crystal & symmetry & theory & result \\
\hline
HfTiNi2Cu2Ga2 & P-4m2 & r²SCAN & CIELAB lightness 71; CIELAB a* (+ red, − green) 2; color parameter b* -3; C* value in CIELAB color space 4 \\
CoThI & P-3m1 & r²SCAN+rVV10 & closest Co–Co contact distance 2.31 Å; d$_{NN}$(Co–Th) 2.95 Å; d$_{NN}$(Th–I) 3.30 Å \\
rhombohedral CdZnO$_{2}$ & R3m, no. 160 & r²SCAN & average Bader volume per Cd atom 16.5 Å3; average Bader volume per Zn atom 11.3 Å3; average Bader volume per O atom 13.9 Å3 \\
Y2FeNi2 & Immm & r²SCAN & stiffness matrix element C$_{44}$ 23.9 GPa; stiffness matrix element C$_{55}$ 20.1 GPa; stiffness matrix element C$_{66}$ 61.2 GPa \\
AgSn(SO4)2 & R-3 & r²SCAN & V/N 12.6 Å3/atom \\
cubic InVF$_{3}$ & Pm$\bar{3}$m, no. 221 & r²SCAN+U & ΔH$_{f}$ -2.50 eV atom⁻¹ \\
orthorhombic CaAuIn$_{2}$ & Cmcm, no. 63 & r²SCAN & bulk resistivity times mean free path along the axis where the product is largest 24.0 ×10⁻¹⁶ Ω m² \\
Ca2Pt4InSi3 & P-4m2 & r²SCAN & V/N 18.5 Å3/atom \\